Crystal, Symmetry, Method, Remark, Result
BrCrCs₂I₃, "Fmm2, orthorhombic", r2SCAN+U, -, heat of formation -1.3 eV atom⁻¹
H₆LiRuZr, "F-43m, cubic", DFT-r2SCAN, -, volume per atom 8 Å³ per atom
IPmS, "Pmmn, orthorhombic", DFT-HSE06, 4f levels left out, calculated minimum vertical gap between the valence and conduction bands 3.50 eV
FrCuF3, C2/c, DFT-r2SCAN, -, ρ_calc 6.01 g/cm3; decomposition energy ΔE_d (compound minus competing phases) 4 meV per atom